DFT results

formula & symmetry & method & remark & enthalpy of mixing ΔH$_{mix}$ from the P63/mmc end members TiO$_{2}$ and GeO$_{2}$ [meV per atom] \\
\hline
trigonal Ti$_{3}$GeO$_{8}$ & P3m1 & WC & doubtful: the cell and its end members may not have kept one structure & -38.74 \\
trigonal TiGe$_{3}$O$_{8}$ & P3m1 & HSEsol & doubtful: it includes the strain energy of another functional's geometry & -24.09 \\